Simulation summary

Within TASK, interstitial H near the interface of SiO2 on Si0.75Ge0.25(001) strained to Si (6.8 Å into the Si0.75Ge0.25 from interface 2, bonded to 1 Ge + 1 Si at charge +1, bonded to 1 Si at charge -1) (remark: one site in one model; shallow levels aren't counted; its depth differs with its charge) is found to have a preferred charge state in the p-type limit (Fermi level at the Si₀.₇₅Ge₀.₂₅ VBM) of 1 e and a stable defect charge state at EF = EC of Si₀.₇₅Ge₀.₂₅ of -1 e. Within HISS, the hydrogen interstitial (H_i) in the vicinity of the interface between HfO₂/SiO₂ and Si₀.₇₅Ge₀.₂₅(001) coherently strained to silicon (Si₀.₇₅Ge₀.₂₅ side of interface 4 with SiO₂ (lower Si₀.₇₅Ge₀.₂₅(001) face), distance 6.6 Å, bonded neighbors 2 Si for charge +1 and 1 Si for charge -1) (remark: one site in one model; shallow levels aren't counted) is found to have a preferred charge state in the p-type limit (Fermi level at the Si₀.₇₅Ge₀.₂₅ VBM) of 1 e and a stable defect charge state at EF = EC of Si₀.₇₅Ge₀.₂₅ of -1 e.